First-principles data

(111)-oriented Si slab terminated with one H per top atom and then given 0.9 Cl-for-H substitutions per nm², recoil ejection of Cl from the surface, kick along the outward normal to the Cl atom, which has 1 Cl-Si bond to the surface and is outermost, 1.15 nm² cell at 0 K
functional: HSE06 on r2SCAN geometries
remark: the same calculation in r2SCAN missed its lab check on differences between elements' cohesive energies
unrelaxed binding energy of Cl (cost of removal as a neutral atom, all atoms fixed): 4.17 eV

α-cristobalite SiO2(101) with 4.9 Si-H per nm², recoil ejection of SiH from the surface, kick along the outward normal to the group SiH as a whole, which has 3 Si-O bonds to the surface and whose Si lies 1.35 Å below the highest atom, 1.63 nm² cell at 0 K
functional: r2SCAN+rVV10 on r2SCAN geometries
remark: not checked against measurements
neutral SiH removal energy at frozen geometry: 16.46 eV

Si0.5Ge0.5(100)-(2×1), with one H on each dimer atom, then modified (added HCl: 0.8 per nm²), recoil ejection of Cl from the surface, kick along the outward normal to the Cl atom, which has 1 Cl-Si bond to the surface and is outermost, 1.22 nm² cell at 0 K
functional: r2SCAN+rVV10 on r2SCAN geometries
remark: not checked against measurements
unrelaxed binding energy of Cl (cost of removal as a neutral atom, all atoms fixed): 4.25 eV